calcium hafnate(11-20) slab [#148], 8.3 Å thick by PBEsol => EA 2.30 eV
enargite-type Cu3SbS4, Te at the Sb position (Te_Sb), site fraction 1/4 by r2SCAN => substitutional energy 0.97 eV
PdGaF6(010) slab [#2], 11.2 Å thick by MS-PBEl (remark: doubtful: it includes the strain energy of another functional's geometry) => γ_surf 0.25 J/m^2
La2PdGa [#123] by PBEsol (remark: doubtful) => near-Fermi-level density of states (DOS, window half-width ≈ 0.2 eV) 0.659 states/eV per atom
Pt2Ni5(001) slab [#12], 17.0 Å thick by PBEsol => ⟨dNN⟩ 2.452 Å, film thickness measured between the outermost atomic centers 15.90 Å, smallest interatomic separation 2.392 Å
fergusonite terbium niobate(010) slab, 5.5 Å thick by HSE06 => largest local magnetic moment (spin contribution) 5.886 Bohr magnetons
ScW(001) slab [#129], 7.5 Å thick by SOGGA => near-Fermi-level density of states (DOS, window half-width ≈ 0.2 eV) 0.821 states/eV per atom
WAl3 [#25], neutral W vacancy (V_W), supercell of 32 atoms by HSE06 => near-Fermi-level density of states (DOS, window half-width ≈ 0.4 eV) 0.207 states/eV per atom
Al5PNAsSb2 [Cm] by r2SCAN => density 3.859 g/cm³, ⟨dNN⟩ 2.273 Å, lattice parameter a 20.76 Å, unit cell dimension b 3.925 Å, c 5.452 Å, β angle of the conventional unit cell 105.1 °
Ta2VMo3 [P4/mmm], (101) surface, 6.0 Å film by r2SCAN => ⟨dNN⟩ 2.577 Å, film thickness measured between the outermost atomic centers 4.732 Å, smallest interatomic separation 2.476 Å
GaNbO4 [Pnc2], (010) surface, 4.7 Å film by HSE06 => EA 4.63 eV
SnGeO3 [#14], Al at the Ge position (Al_Ge), site fraction 1/8 by LDA (remark: doubtful: the moment doesn't fit the electron count, so bands are partly filled on this k-mesh) => net magnetic moment of the simulation cell (spin only) 0.635 Bohr magnetons, largest local magnetic moment (spin contribution) 0.114 Bohr magnetons